DFT results

| formula | symmetry | system | functional | remark | electron effective mass m* [mₑ] | measured |
|---|---|---|---|---|---|---|
| HfWO5 (hafnium tungsten oxide) | Pm, no. 6 | - | DFT (PBEsol) | doubtful | 0.93 | - |
| Sr2SnS3 (strontium tin sulfide) | C2/c, no. 15 | - | r2SCAN meta-GGA | - | 0.63 | - |
| LuSeCl | Pmmn, no. 59 | - | HSE06+D3 | doubtful | 1.79 | - |
| InGa6P3As4 | R3m, no. 160 | +1% biaxial strain parallel to (0001) | r2SCAN meta-GGA | - | 0.12 | - |
| Ag3AsS4 (silver thioarsenate) | Pmn2_1, no. 31 | 0.5 GPa | r2SCAN meta-GGA | - | 0.20 | - |
| CaB2Se4 | I4/m | - | DFT (PBEsol) | - | 0.87 | - |
| C4H20Cl6Ir2O6 | P-1, no. 2 | -3% [100] uniaxial strain | r²SCAN+D3(BJ) | doubtful | 3.12 | - |
| ordered TaPdAl0.5In0.5 | P-4m2, no. 115 | - | r2SCAN meta-GGA | doubtful | 0.38 | - |
| C28H32CdO9 | C2, no. 5 | 1.5 GPa | r²SCAN+D3(BJ) | - | 2.88 | - |
| InAlSe2 | I-42d | - | r2SCAN meta-GGA | - | 0.36 | - |
| CdZn6Se7 (cadmium zinc selenide) | R3m, no. 160 | +1.5% biaxial strain parallel to (0001) | r²SCAN+D3(BJ) | - | 0.12 | - |
| M-niobium pentoxide | I4/mmm, no. 139 | -1% [110] uniaxial strain | r²SCAN+SOC | - | 0.53 | Nb2O5 (α): electron mass 4 m_e (oxygen-deficient, n-type, Seebeck effect) |
| BaYBS4 | C2/m, no. 12 | same cell size and shape as BaBiBS4 | DFT (PBEsol) | - | 0.64 | - |
| C4H8N2O4 | C2/m | +2.4% shear strain between [100] and [010] | GLLB-SC | doubtful | 2.23 | - |
| In2PbCl2Br2 | C2/m, no. 12 | - | DFT-LDA | - | 0.66 | - |
| C6H6N2O4S | Cc, no. 9 | - | rVV10 | doubtful | 6.24 | - |
| MgGa2O4 (magnesium gallate) | Cmce, no. 64 | - | HSE06 hybrid DFT | - | 0.32 | - |
| C10H8Cl2CuI2N2 | P-1, no. 2 | +1.5% [100] uniaxial strain | rVV10 | doubtful | 3.47 | - |
| C6H14F2N2O10Sn2 | P-1, no. 2 | 1 GPa | TASK | doubtful | 3.35 | - |
| MgAl2Se2S2 | P-4 | - | HSE06 hybrid DFT | - | 0.62 | - |
| Zn2AlPN4 | I-4, no. 82 | - | v2-sregTM | - | 0.34 | - |
| LiAuH2S2 | Pm, no. 6 | 9 GPa | DFT (PBEsol) | - | 0.39 | - |
| TiSnS4 | I-4 | - | LDA+SOC | - | 0.64 | - |
| AgHg2InS4 (silver mercury indium sulfide) | Cm, no. 8 | - | TASK | - | 0.12 | - |
| C5H12Cl2N4OZn | P-1, no. 2 | 3 GPa | rVV10 | - | 2.53 | - |
| β-zinc pyrovanadate | - | - | r2SCAN meta-GGA | - | 1.43 | - |
| Li2MgCl4 | Cmmm | on the lattice of Li2MgBr4 | DFT-LDA | - | 0.39 | - |
| In2SeS | P2/m | - | HLE16 | doubtful | 0.36 | - |
| C4H12Cl2PtS2 | P21/c | at 1.5 GPa | r²SCAN+D3(BJ) | doubtful | 1.60 | - |
| BaPbHgO2I2 | Cm | - | TPSS | - | 0.77 | - |
| CS2 (carbon disulfide) | Pbcn, no. 60 | - | HISS | doubtful | 1.45 | - |
| ordered NaIn0.5Ga0.5Te2 | Amm2, no. 38 | - | WC | - | 0.13 | - |